Simulation summary

MoSnSi [P3212] was studied in PBE+D2, where its calculated band gap equals 0.2 eV. Within HSE06@PBE, ordered BeI₁.₂₅Br₀.₇₅ [P1] ((001) in-plane biaxial strain of -1%) is found to have a calculated band gap of 5.3 eV.